crystal & case & theory & remark & segregation energy from a substitutional site in bulk W (negative if bound) [eV] \\
\hline
Ta at the Σ9 (114)[1-10] symmetric tilt grain boundary in bcc W & substituting for W 2.7 Å from the boundary plane, one solute atom per 0.85 nm² & r2SCAN & this method missed its lab check & 0.00 \\